Calculated properties

formula & system & functional & remark & result \\
\hline
bare β-Si3N4(0001) & reaction ZrCl4 → ZrCl3* + Cl* (dissociative adsorption), 1.50 nm² cell & HSE06-D3(BJ)//r²SCAN+rVV10 & other bonds change too & calculated band gap of the thin slab at the transition state (surface states included) 2.51 eV \\
hydroxylated α-Al2O3(0001) slab carrying 15.3 bridging OH groups per square nanometre & reaction O-H* + Ge2H6 → O-GeH3* + GeH4 (first ligand exchange; GeH3 = germyl), in-plane supercell area of 1.37 nm² & r²SCAN+rVV10 & - & calculated HOMO–LUMO gap of the thin slab before reaction (including surface states) 4.97 eV; calculated band gap of the thin slab after the reaction step (surface states included, any gas-phase product removed) 4.87 eV \\
Cl/Si0.5Ge0.5(100)-(2×1) at a coverage of one Cl on each dimer atom & etch step (*GeCl)(*Si)2SiCl + Cl2(g) → (*Si)2SiCl2 + *GeCl2 (Cl2 breaking the Si-Ge dimer bond), 1.22 nm² surface cell, reaction at Si breaking its 2.47 Å bond, initial-state bond distances 2.05 Å (Cl), 2.34 Å (Si), 2.36 Å (Si) and 2.47 Å (Ge) & HSE06-D3(BJ)//r²SCAN+rVV10 & its k-points omit Γ, so the gap may be too wide; one random arrangement of the alloy & calculated HOMO–LUMO gap of the thin slab before the step, including surface states 1.89 eV; slab valence band maximum (VBM) including surface states, relative to vacuum, before reaction -6.56 eV; pre-reaction lowest unoccupied energy level of the slab with respect to vacuum -4.67 eV; calculated bandgap of the thin slab with surface states in the adsorbed-product configuration 1.97 eV \\
α-cristobalite SiO2(101) surface with 4.9 single silanol groups/nm² & reaction Ge-O-H* + Ti(OMe)4 → Ge-O-Ti(OMe)3* + MeOH (next cycle's ligand exchange; following O-H* + GeCl4 → O-GeCl3* + HCl and then O-GeCl3* + H2O → O-GeCl2(OH)* + HCl and then O-GeCl2(OH)* + H2O → O-GeCl(OH)2* + HCl and then O-GeCl(OH)2* + H2O → O-Ge(OH)3* + HCl; the grafted Ge is bonded to one O of the surface), in-plane supercell area of 1.63 nm² & HSE06-D3(BJ)//r²SCAN+rVV10 & - & calculated HOMO–LUMO gap of the thin slab before reaction (including surface states) 7.57 eV; highest occupied orbital energy E_HOMO of the unreacted slab (vacuum level at zero) -9.00 eV; lowest unoccupied energy level of the starting slab with respect to vacuum -1.44 eV; calculated band gap of the thin slab at the transition state (surface states included) 5.72 eV; calculated band gap of the thin slab after the reaction step (surface states included, any gas-phase product removed) 6.01 eV; highest occupied level of the slab relative to the vacuum level after the reaction and removal of any gaseous product -7.78 eV \\
otherwise H-covered Si(001)-2×1 & reaction Ga(CH3)2* + H* → GaCH3* + CH4(g) (elimination from an adsorbed fragment; the group's CH3 leaves with the other site's H, and its Ga atom bonds to that site) at the two atoms of one dimer (Si-Ga(CH3)2 and Si-H), 2.36 nm² cell & HSE06-D3(BJ)//r²SCAN+rVV10 & its k-points omit Γ, so the gap may be too wide & calculated HOMO–LUMO gap of the thin slab before reaction (including surface states) 2.40 eV; highest occupied orbital energy E_HOMO of the unreacted slab (vacuum level at zero) -5.49 eV; lowest unoccupied energy level of the starting slab with respect to vacuum -3.08 eV; calculated band gap of the thin slab at the transition state (surface states included) 2.23 eV; calculated band gap of the thin slab after the reaction step (surface states included, any gas-phase product removed) 2.09 eV; highest occupied level of the slab relative to the vacuum level after the reaction and removal of any gaseous product -5.24 eV \\
H-terminated Ge(100)-(2×1) (one H per dimer atom) & etch step (*Ge)2(*GeH)Ge• + F2(g) → (*Ge)2(*GeH)GeF + F(g) (the dangling bond taking F from F2), simulation cell of 1.28 nm² & HSE06-D3(BJ)//r²SCAN+rVV10 & its k-points omit Γ, so the gap may be too wide & calculated HOMO–LUMO gap of the thin slab before the step, including surface states 1.09 eV; slab valence band maximum (VBM) including surface states, relative to vacuum, before reaction -5.11 eV; pre-reaction lowest unoccupied energy level of the slab with respect to vacuum -4.02 eV \\
amorphous Si2N2O with 1.7 NH2, 3.4 OH and 3.4 NH per nm² & etch step (*N)(*O)2Si(NH2) + HF(g) → (*N)(*O)SiF(NH2) + *OH (HF breaking the Si-O back bond), at the Si that starts bonded to O at 1.63, O at 1.64, N at 1.71 and N at 1.72 Å, whose 1.63 Å bond breaks, 1.18 nm² cell & HSE06-D3(BJ)//r²SCAN+rVV10 & its edge-sharing tetrahedra may be unusually reactive; one patch of a glass that a learned potential made; one site of one small amorphous model; the surface is metastable, as it has a lower form & calculated bandgap of the thin slab with surface states in the adsorbed-product configuration 5.31 eV \\